Calculated properties

compound	space group	functional	remark	result
SiSe3	P-1	r2SCAN+rVV10	-	density 3.97 g/cm³; energy above competing phases 18 meV/atom; cohesive energy 3.59 eV/atom
Bi₂Ga₄O₈(O₂)	P2₁/c, no. 14	r2SCAN+rVV10	-	density 7.12 g/cm³; energy above competing phases 45 meV/atom; cohesive energy 4.59 eV/atom
Ba₃Ni₃As₄	P6̄2m, no. 189	r2SCAN	-	net magnetic moment 0.00 μB/atom
FeScGeSe₅	Cmce, no. 64	r2SCAN+rVV10	-	calculated band gap 0.53 eV
lanthanum titanium trioxide	R3̄c, no. 167	r2SCAN+U	-	formation energy -3.56 eV/atom
Co₆ZnAl	P4/mmm, no. 123	r2SCAN	-	density 8.16 g/cm³; energy above competing phases 54 meV/atom; cohesive energy 4.27 eV/atom; states at Fermi level 0.61 per eV per atom
Mg₂SiTe₄	P4̄2c, no. 112	r2SCAN+rVV10	-	net magnetic moment 0.00 μB/atom
Li₂CoFeAlS₅	P1, no. 1	r2SCAN	the magnetic order is undecided	net magnetic moment 0.20 μB/atom
Li₅PS₄Cl₂	Amm2, no. 38	diffusion Monte Carlo on cohesion (with LDA's fixed nodes)	-	cohesive energy by diffusion Monte Carlo 3.59 eV per atom
Ti5Co8Rh2In5	R-3m	r2SCAN	-	formation energy -0.31 eV/atom
Ag3Sn2Ge3P6	I-43m	r2SCAN	-	density 5.47 g/cm³; energy above competing phases -12 meV/atom; cohesive energy 3.43 eV/atom
Ti₄Mn₄Al	R3̄, no. 148	r2SCAN	-	formation energy -0.18 eV/atom